Computed values

r2SCAN meta-GGA run on RbBi2 (Fd-3m), Cs substituting for Rb, 1 in 8 (remark: doubtful) finished: electronic density of states near the Fermi level (within about 0.4 eV) = 0.414 states/eV per atom